DFT results

HSE06 run on Nb4C2SiGe (P-6m2), N_C, 1 of 8 replaced finished: substitution energy E_sub = -0.49 eV
HSE06 run on CuHf2Bi3 (P-4m2), Ge_Bi (8-fold site), 1 of 12 replaced finished: substitution energy E_sub = 0.23 eV
PBEsol run on Hf2CrB6 (P-31m), Ti_Hf, 1 of 6 replaced finished: substitution energy E_sub = -0.19 eV
HSE06 run on rock-salt hafnium(IV) carbide, Pt_Hf, 1 of 16 replaced finished: substitution energy E_sub = 5.08 eV
LDA run on Al2BP2As (P3m1), Si_As (next to 4 Al), 1 of 8 replaced (remark: doubtful: it includes the strain energy of another functional's geometry) finished: substitution energy E_sub = 1.60 eV
MS-PBEl run on Sn3Ge5SeTe7 (P1), S substituting for Te (site 2 of 7), 1 in 14 (remark: doubtful: it includes the strain energy of another functional's geometry) finished: substitution energy E_sub = 0.06 eV
PET-OMat-S (machine-learned potential) run on Heusler FeCo2Ge, Cr_Fe, 1 of 8 replaced finished: substitution energy E_sub = 0.21 eV
HSE06 run on YMnGeO5 (P-1), Sb_Ge, 1 of 4 replaced (remark: doubtful: two programs disagree under PBEsol) finished: substitution energy E_sub = 2.26 eV
HSE06 run on 1T-PtS2 (P-3m1), Re substituting for Pt, 1 in 9 (remark: doubtful: it includes the strain energy of another functional's geometry) finished: substitution energy E_sub = 0.85 eV
PBEsol run on Hf3Zn3N (Fd-3m), Y_Hf, 1 of 12 replaced finished: substitution energy E_sub = 0.37 eV
PET-OMAD-S (machine-learned potential) run on Ca2Pd4AlGe3 (P-4m2), Pb_Al, 1 of 4 replaced finished: substitution energy E_sub = 1.20 eV
SevenNet-0 (machine-learned potential) run on ikunolite (Bi4S3) (R-3m), P substituting for S (6-fold site), 1 in 12 (remark: doubtful: it includes the strain energy of another functional's geometry) finished: substitution energy E_sub = 0.97 eV
HSE06 run on LaRu2AlO6 (Pmn21), Y_La, 1 of 4 replaced finished: substitution energy E_sub = -0.61 eV
PBEsol run on Re3SnS4Te4 (R3m), As_S (next to 3 Re), 1 of 16 replaced finished: substitution energy E_sub = 1.02 eV
r2SCAN run on Ba3SrTa2O9 (P-3m1), Y_Ta, 1 of 4 replaced (remark: doubtful) finished: substitution energy E_sub = 4.86 eV
r2SCAN run on InGa4BAs6 (P-4m2), Al_In, 1 of 4 replaced finished: substitution energy E_sub = -0.73 eV
mBEEF run on NbW3Mo2C3 (P3m1), Mn_Nb, 1 of 4 replaced (remark: doubtful: it includes the strain energy of another functional's geometry) finished: substitution energy E_sub = 1.85 eV
PET-OMat-S (machine-learned potential) run on ScTeS (Cmcm), Cl_Te, 1 of 12 replaced finished: substitution energy E_sub = -1.96 eV
r2SCAN run on Ba2BiTaO6 (R-3), Pd substituting for Bi, 1 in 4 (remark: doubtful) finished: substitution energy E_sub = 2.30 eV
PBEsol run on WCrCo2 (P4/mmm), Hf_W, 1 of 8 replaced finished: substitution energy E_sub = -0.01 eV
OFR2 run on Hf3Ta2NbC6 (P-1), B substituting for C (next to 3 Hf, 2 Nb and 1 Ta), 1 in 12 (remark: doubtful: it includes the strain energy of another functional's geometry) finished: substitution energy E_sub = 0.63 eV
LDA run on CdI2-type hafnium(IV) sulfide, Ir_Hf, 1 of 9 replaced (remark: doubtful: it includes the strain energy of another functional's geometry) finished: substitution energy E_sub = 4.70 eV
vdW-DF-C09 run on La2IrAu3Al4 (C222), Ag_Au (4-fold site), 1 of 9 replaced (remark: doubtful: it includes the strain energy of another functional's geometry) finished: substitution energy E_sub = 0.77 eV
PBEsol run on antiperovskite Ca3SnO, As_Sn, 1 of 8 replaced (remark: doubtful) finished: substitution energy E_sub = -0.23 eV
vdW-DF2 run on WMoSeTe3 (Pmm2), Br substituting for Te (site 1 of 3), 1 in 12 finished: substitution energy E_sub = 0.25 eV
r²SCAN+SOC run on Ca2AgSi3 (Fmmm), Sn substituting for Si (site 2 of 2), 1 in 12 (remark: doubtful: it includes the strain energy of another functional's geometry) finished: substitution energy E_sub = 0.49 eV
AM05 run on TiAu2 (I4/mmm), Lu_Au, 1 of 18 replaced (remark: doubtful: it includes the strain energy of another functional's geometry) finished: substitution energy E_sub = 1.62 eV
MACE-MPA-0 (machine-learned potential) run on V5P3 (P63/mcm), Sb_P, 1 of 12 replaced finished: substitution energy E_sub = 2.83 eV
HSE06 run on ordered GaP0.75Sb0.25 (Amm2), Te_Sb, 1 of 4 replaced (remark: doubtful: it includes the strain energy of another functional's geometry) finished: substitution energy E_sub = 0.53 eV
LDA run on wurtzite cadmium(II) telluride (P63mc), Se_Cd, 1 of 18 replaced (remark: doubtful: it includes the strain energy of another functional's geometry) finished: substitution energy E_sub = 2.07 eV
HSE06 run on Ba2ZnSi3 (Fmmm), Mg substituting for Zn, 1 in 4 (remark: doubtful: it includes the strain energy of another functional's geometry) finished: substitution energy E_sub = 0.48 eV
rMS-RPBEl run on CaNi3Si2 (P6/mmm), Sr_Ca, 1 of 6 replaced (remark: doubtful: it includes the strain energy of another functional's geometry) finished: substitution energy E_sub = 0.71 eV